crystal & symmetry & system & functional & remark & result \\
\hline
NiCuIn4 & P4/mmm & - & PBEsol & without LO-TO splitting & ω_max(Γ) 192 cm-1 \\
CrMoTi₂ & Fm3̄m, cubic & - & MVS & not the ground state & calculated bandgap 0.00 eV \\
Bi₂CoO₆ & P3̄1m, trigonal & under uniaxial strain of +1.6% in the [0001] direction & PBEsol+DMFT & - & largest paramagnetic-state d-shell local moment at long times 2.829 μ_B; largest instantaneous d-electron local moment 2.869 μ_B \\
CdCaOSe & P6₃mc, hexagonal & - & MACE-MPA-0 (machine-learned potential) & - & E_form -1.72 eV atom⁻¹ \\
NiCuIr₂ & I4̄m2, tetragonal & - & HSE06 & without LO-TO splitting & ω_max(Γ) 247 cm-1 \\
Ta2Ru & I4/mcm & - & HSEsol & - & DOS within ~0.2 eV of EF 0.670 states/eV per atom \\
AgBaC₂ & P4/mmm, tetragonal & - & r2SCAN & - & product of resistivity and electron mean free path along the c direction 17.50 10⁻¹⁶ Ω m² \\
Li2YAlO4 & I-42m & - & PET-OMAD-S (machine-learned potential) & - & mean atomic volume 10.1 A^3/atom \\